First-principles data

r²SCAN0 predicts that Mg2Cd4TeSe5 (#1) (remark: doubtful: it includes the strain energy of another functional's geometry) has an energy of mixing from MgCd2Te3 and MgCd2Se3 in the Cc structure of 12.5 meV/atom.

vdW-DF-C09 predicts that Mg2Cd4Te3Se3 (P1) (remark: doubtful: it includes the strain energy of another functional's geometry) has an energy of mixing from MgCd2Te3 and MgCd2Se3 in the Cc structure of 7.598 meV/atom.